Compound	Space group	Case	Functional	Remark	Result	experimental value
Ag	Fm-3m	-	GGA-PBE	-	DOS near EF (about ±0.2 eV) 0.275 states/eV per atom; mean Fermi velocity ⟨vF⟩ 13.90 10⁵ m/s	-
InGaBi2	P-4m2	(001) facet, thickness t = 19.0 Å	GGA-PBEsol	doubtful: the k-mesh, or the interpolation on it, may be too coarse	E_vac − EF 4.21 eV	-
CoIr	C2/m	-	MACE-MPA-0 (machine-learned potential)	-	polycrystalline shear wave velocity 2.978 km/s; Debye temperature (elastic) 422.2 K	-
WO3	P21/c	-	B3LYP	-	computed Eg 3.27 eV	WO3 (phase not stated): band gap 2.8 eV (orthorhombic)
NiAl3	Pnma	Ga(Al) center (9-fold site), x_Ga = 8.33%	MS2	-	DOS near EF (about ±0.4 eV) 0.278 states/eV per atom	-
chalcopyrite AgGaSe2	I-42d	(110) facet, thickness t = 4.3 Å	GGA-PBEsol	-	E_vac − E_CBM 3.67 eV	-
InGaSTe	-	atomically thin sheet	r²SCAN	-	average in-plane Young's modulus Y2D 53.56 N/m	-
CsGaSe3	P21/c	(010) facet, thickness t = 6.4 Å	GGA-PBEsol	-	E_vac − E_CBM 2.33 eV	-